{"formula": "KBiRe₂O₆ (potassium bismuth rhenium oxide)", "sg": "Pmn2₁", "xc": "r2SCAN+rVV10", "calculated band gap [eV]": 0.5}
{"formula": "Ti₂O₃ (titanium oxide)", "sg": "C2", "xc": "r2SCAN+U", "calculated band gap [eV]": 1.2, "measured": "Ti2O3 (corundum, R-3c): band gap 0.1 eV (approximate, low-temperature insulating phase)"}
{"formula": "PtSi₃ (platinum silicide)", "sg": "P4/mbm", "xc": "DFT (r2SCAN)", "calculated band gap [eV]": 0.0}
{"formula": "Pb₂TiO₆ (lead titanium oxide)", "sg": "Pca2₁", "case": "non-spin-polarized", "xc": "r2SCAN+rVV10", "calculated band gap [eV]": 0.2}
{"formula": "YSn4Ta3O13", "sg": "P1", "xc": "hybrid DFT (HSE06)", "calculated band gap [eV]": 2.2}
{"formula": "Ag2CrCO2F6", "sg": "P-1", "xc": "hybrid DFT (HSE06)", "calculated band gap [eV]": 1.8}
{"formula": "ScMo(BO3)2", "sg": "C2/c", "xc": "hybrid DFT (HSE06)", "calculated band gap [eV]": 3.2}
{"formula": "GdCd₄O₁₀B₃", "sg": "Cm", "xc": "hybrid DFT (HSE06)", "calculated band gap [eV]": 3.7}
{"formula": "YBeBO₅H₂", "sg": "P2₁", "xc": "r2SCAN+rVV10", "calculated band gap [eV]": 5.4}
{"formula": "GaMoO₂ (gallium molybdenum oxide)", "sg": "P2/m", "xc": "DFT (r2SCAN)", "calculated band gap [eV]": 0.4}
{"formula": "CuWO₄ (copper tungsten oxide)", "sg": "I4₁/a", "xc": "r2SCAN+U", "calculated band gap [eV]": 1.4, "measured": "CuWO4 (phase not stated): band gap 2.3 eV (approximate, n-type)"}
{"formula": "Rb₂CaMn₄P₄ (rubidium calcium manganese phosphide)", "sg": "I4/mmm", "xc": "r2SCAN+rVV10", "calculated band gap [eV]": 0.4}
{"formula": "FeMn₂YSr₂O₉", "sg": "P-3c1", "xc": "hybrid DFT (HSE06)", "calculated band gap [eV]": 3.0}
{"formula": "K₃SrF₅ (potassium strontium fluoride)", "sg": "Cmc2₁", "xc": "r2SCAN+rVV10", "calculated band gap [eV]": 7.1}
{"formula": "ScInSe3", "sg": "F222", "xc": "r2SCAN+rVV10", "calculated band gap [eV]": 0.3}
{"formula": "PbSnPo2", "sg": "R-3m", "xc": "hybrid DFT (HSE06)", "calculated band gap [eV]": 0.2}
{"formula": "YCoHfN₃ (yttrium cobalt hafnium nitride)", "sg": "Cm", "xc": "DFT (r2SCAN)", "calculated band gap [eV]": 0.0}
{"formula": "Mo₄MnCoNiB₇N₇Se₂S₆Cl₆", "sg": "P3", "xc": "hybrid DFT (HSE06)", "calculated band gap [eV]": 1.7}
{"formula": "CsPO₃", "sg": "P-42₁c", "xc": "r2SCAN0", "calculated band gap [eV]": 8.3}
{"formula": "Ge3N4", "sg": "Cm", "xc": "hybrid DFT (HSE06)", "calculated band gap [eV]": 1.5}
{"formula": "ZnHfWO₆ (zinc hafnium tungsten oxide)", "sg": "R3", "xc": "r2SCANh", "calculated band gap [eV]": 4.3}
{"formula": "Sn₂SiO₄", "sg": "P-1", "xc": "r2SCAN+rVV10", "calculated band gap [eV]": 2.2}
{"formula": "TiW₂O₆ (titanium tungsten oxide)", "sg": "P-1", "xc": "r2SCAN+U", "calculated band gap [eV]": 0.8}
{"formula": "ordered Mg₀.₇₅Cd₀.₂₅S", "sg": "P-43m", "xc": "hybrid DFT (HSE06)", "calculated band gap [eV]": 3.8}
{"formula": "Rb₂FeAl₃ intermetallic", "sg": "C2/m", "xc": "DFT (r2SCAN)", "calculated band gap [eV]": 0.0}
{"formula": "Co2AlSi2", "sg": "P-3m1", "xc": "DFT (r2SCAN)", "calculated band gap [eV]": 0.0}
{"formula": "Zn₂V₃O₈ (zinc vanadium oxide)", "sg": "P4₃2₁2", "xc": "hybrid DFT (HSE06)", "calculated band gap [eV]": 2.8}
{"formula": "Sr₅GeP₂", "sg": "P2₁/c", "xc": "hybrid DFT (HSE06)", "calculated band gap [eV]": 0.8}
{"formula": "CdNa₄OF₄", "sg": "I4/mmm", "xc": "hybrid DFT (HSE06)", "calculated band gap [eV]": 1.6}
{"formula": "Ti₃CrC₄ (titanium chromium carbide)", "sg": "Cmmm", "xc": "DFT (r2SCAN)", "calculated band gap [eV]": 0.0}
{"formula": "Ga₂IrO₆ (gallium iridium oxide)", "sg": "P4₂/mnm", "xc": "hybrid DFT (HSE06)", "calculated band gap [eV]": 1.0}
{"formula": "RbLiGe2Te3", "sg": "P63/m", "case": "no spin", "xc": "r2SCAN+rVV10", "calculated band gap [eV]": 1.4}